Formula, System, Method, Remark, Result
amorphous HfO2 surface bearing 6.7 OH groups per nm², "reaction O-H* + Hf(NMe2)4 → O-Hf(NMe2)3* + HNMe2 (Hf(NMe2)4 = tetrakis(dimethylamido)hafnium) at a full inhibitor layer of CF3COOH (bound by CF3COOH + OH* → C2O2F3* + H2O; 4.2 per nm²), less one molecule per cell,, 1.19 nm² surface unit cell, gas-phase pressure of 10 Pa", transition-state theory on ωB97M-V//r2SCAN+rVV10, "not checked against measurements; from a constrained structure, not a true saddle; one patch of a glass that a learned potential made; with estimated vibrations", Arrhenius activation energy of the reaction from the adsorbed state (250 °C) 0.45 eV; log10 of the rate constant of the reaction from the adsorbed state in s⁻¹ (250 °C) 5.6; log10 of the reverse rate constant in s⁻¹ (250 °C) 9.3; log10 of the reaction probability per collision (250 °C) -4.8
amorphous Si3N4 with 4.3 NH2 and 4.3 NH per nm², "reaction N-H* + MoCl5 → N-MoCl4* + HCl at a full inhibitor layer of butylamine (bound by BuNH2 → C4H11N*; 1.7 per nm²), 1.16 nm² cell, gas at 10 Pa", transition-state theory on HSE06-D3(BJ)//r2SCAN+rVV10, not checked against measurements; an unconfirmed saddle; its edge-sharing tetrahedra may be unusually reactive; its electronic state is in doubt; one patch of a glass that a learned potential made; the slab has a lower form; with estimated vibrations, Arrhenius activation energy of the reaction from the adsorbed state (400 °C) 0.90 eV; log10 of the rate constant of the reaction from the adsorbed state in s⁻¹ (400 °C) 6.4
clean (100) surface of TiN, "reaction [C4H10N]* + MoO2Cl2 → Cl* + [C4H10N]MoO2Cl* at a full inhibitor layer of butylamine (bound by BuNH2 → C4H10N* + ½ H2; 5.6 per nm²), 1.78 nm² surface unit cell, gas-phase pressure of 10 Pa", transition-state theory on rev-vdW-DF2//r2SCAN+rVV10, "not checked against measurements; from a constrained structure, not a true saddle; the top may be a constrained point on the way into the layer; with estimated vibrations", Arrhenius activation energy of the reaction from the adsorbed state (400 °C) 0.65 eV; log10 of the rate constant of the reaction from the adsorbed state in s⁻¹ (400 °C) 7.3; log10 of the reverse rate constant in s⁻¹ (400 °C) -10.4; log10 of the reaction probability per collision (400 °C) -6.1
amorphous SiO2 with 4.1 OH per nm², "reaction O-H* + HfCl4 → O-HfCl3* + HCl at a full inhibitor layer of acetic acid (bound by AcOH + OH* → C2H3O2* + H2O; 3.4 per nm²), 1.45 nm² cell, gas at 10 Pa", transition-state theory on ωB97M-V//r2SCAN+rVV10, not checked against measurements; one patch of a glass that a learned potential made; the slab has a lower form; with estimated vibrations, Arrhenius activation energy of the reaction from the adsorbed state (250 °C) 1.20 eV; log10 of the rate constant of the reaction from the adsorbed state in s⁻¹ (250 °C) 1.6; log10 of the reaction probability per collision (250 °C) -2.3
bare W(110), "reaction Hf(NEtMe)4 → C12H31HfN4* + H* (by C-H scission; Hf(NEtMe)4 = tetrakis(ethylmethylamido)hafnium) at a full inhibitor layer of trimethoxy(propyl)silane (bound by Si(nPr)(OMe)3 → SiC5H13O2* + CH2O* + ½ H2; 2.0 per nm²), 1.48 nm² cell, gas at 10 Pa", transition-state theory on optB88-vdW//r2SCAN+rVV10, "not checked against measurements; an unconfirmed saddle; the inhibitors move aside, over an unknown barrier; with estimated vibrations", Arrhenius activation energy of the reaction from the adsorbed state (250 °C) 1.32 eV; log10 of the rate constant of the reaction from the adsorbed state in s⁻¹ (250 °C) -3.3; log10 of the reaction probability per collision (250 °C) -12.7
clean (111) facet of Cu, "reaction HfCp2Cl2 → C10H9Cl2Hf* + H* (by C-H scission; HfCp2Cl2 = dichlorobis(cyclopentadienyl)hafnium), 0.88 nm² surface unit cell, gas-phase pressure of 10 Pa", transition-state theory on rev-vdW-DF2//r2SCAN+rVV10, this method missed its lab check on sticking probabilities, Arrhenius activation energy of the reaction from the adsorbed state (250 °C) 1.24 eV; log10 of the rate constant of the reaction from the adsorbed state in s⁻¹ (250 °C) 0.1; log10 of the reverse rate constant in s⁻¹ (250 °C) 5.5; log10 of the reaction probability per collision (250 °C) -10.7
amorphous Al2O3 with 7.2 OH per nm², "reaction O-H* + WCl5 → O-WCl4* + HCl at a full inhibitor layer of bis(dimethylamino)dimethylsilane (bound by SiMe2(NMe2)2 + H* → SiC4H12N* + C2H7N; 1.8 per nm²), less one molecule per cell,, 1.11 nm² cell, gas at 10 Pa", transition-state theory on optB88-vdW//r2SCAN+rVV10, not checked against measurements; one patch of a glass that a learned potential made; the slab has a lower form; with estimated vibrations, Arrhenius activation energy of the reaction from the adsorbed state (400 °C) 0.59 eV; log10 of the rate constant of the reaction from the adsorbed state in s⁻¹ (400 °C) 9.4; log10 of the reverse rate constant in s⁻¹ (400 °C) 7.7; log10 of the reaction probability per collision (400 °C) 0.0
clean (110) facet of Mo, "reaction [C4H9O3P]H* + MoCl5 → [C4H9O3P]MoCl4* + HCl at a full inhibitor layer of butylphosphonic acid (bound by BuPO3H2 → PC4H10O3* + ½ H2; 5.9 per nm²), 1.54 nm² surface unit cell, gas-phase pressure of 10 Pa", transition-state theory on optB88-vdW//r2SCAN+rVV10, "not checked against measurements; each molecule is taken to wait as the bound ion; from a constrained structure, not a true saddle; the adsorbed precursor is ionized, so this holds only at about one per cell; with estimated vibrations", Arrhenius activation energy of the reaction from the adsorbed state (400 °C) 4.92 eV; log10 of the rate constant of the reaction from the adsorbed state in s⁻¹ (400 °C) -24.8
clean Ge(100)-p(2×2) with buckled dimers, "reaction GeH4 → GeH3* + H*, 1.28 nm² surface unit cell, gas-phase pressure of 10 Pa", transition-state theory on rev-vdW-DF2//r2SCAN+rVV10, this method missed its lab check on sticking probabilities; a lower path may exist, "Arrhenius activation energy of the reaction from the adsorbed state (250 °C) 0.54 eV; log10 of the rate constant of the reaction from the adsorbed state in s⁻¹ (250 °C) 7.0; log10 of the reverse rate constant in s⁻¹ (250 °C) -0.9; log10 of the forward rate per site in s⁻¹, ignoring the reverse reaction (250 °C) -1.2"
Si(100)-2×1 fully covered by H–Si–Si–OH dimers with the same orientation along the row, "reaction O-[C3H9Si]* + MoO2Cl2 → O-MoOCl2(O[C3H9Si])* at a full inhibitor layer of (dimethylamino)trimethylsilane (bound by SiMe3(NMe2) + H* → SiC3H9* + C2H7N; 3.4 per nm²), 1.18 nm² surface unit cell, gas-phase pressure of 10 Pa", transition-state theory on HSE06-D3(BJ)//r2SCAN+rVV10, not checked against measurements; with estimated vibrations, "Arrhenius activation energy of the reaction from the adsorbed state (400 °C) 2.57 eV; log10 of the rate constant of the reaction from the adsorbed state in s⁻¹ (400 °C) -7.4; log10 of the reverse rate constant in s⁻¹ (400 °C) 0.0; log10 of the forward rate per site in s⁻¹, ignoring the reverse reaction (400 °C) -17.7"
"MoO2Cl2-reacted AlN(0001) (N-H* → N-MoO2Cl*, HCl byproduct) with an initial termination of NH2 on 3/4 and NH3 on 1/4 of the top Al sites", "reaction MoO2Cl* + H2 → MoHO2* + HCl, 1.00 nm² surface unit cell, gas-phase pressure of 10 Pa", transition-state theory on r2SCAN+rVV10, not checked against measurements; the polar slab has an unscreened field; the precursor's own reaction is doubtful; the reference surface relaxed to a lower form, Arrhenius activation energy of the reaction from the adsorbed state (250 °C) 1.47 eV; log10 of the prefactor of the reaction from the adsorbed state in s⁻¹ (250 °C) 9.3; log10 of the rate constant of the reaction from the adsorbed state in s⁻¹ (250 °C) -4.8; log10 of the reaction probability per collision (250 °C) -17.7
clean (0001) facet of Ru, "reaction Hf(NMe2)4 → C8H23HfN4* + H* (by C-H scission; Hf(NMe2)4 = tetrakis(dimethylamido)hafnium) at a full inhibitor layer of acetic acid (bound by AcOH → C2H3O2* + ½ H2; 7.6 per nm²), less one molecule per cell,, 1.57 nm² surface unit cell, gas-phase pressure of 10 Pa", transition-state theory on rev-vdW-DF2//r2SCAN+rVV10, not checked against measurements; an unconfirmed saddle; with estimated vibrations, Arrhenius activation energy of the reaction from the adsorbed state (250 °C) 0.98 eV; log10 of the rate constant of the reaction from the adsorbed state in s⁻¹ (250 °C) -0.8; log10 of the reaction probability per collision (250 °C) -16.0